Calculated properties

Fd-3m Ge_(1−x)Cd_x with x = 1.56% (6.8×10²⁰ substitutional Cd atoms per cm³), periodic array of neutral dopants, at the undoped r2SCAN lattice, site symmetry -43m | DFT-r2SCAN (remark: not checked against measurements) | average distance from Cd to its nearest neighbors: 2.541 Å | Cd offset from the regular lattice position: 0.00 Å | mean undoped-host bond length at the substitution site: 2.458 Å